r²SCAN run on intermetallic Pd₃Cu₁₃ [Amm2, No. 38] finished: resistivity times mean free path along worst axis = 10.7 ×10⁻¹⁶ Ω m²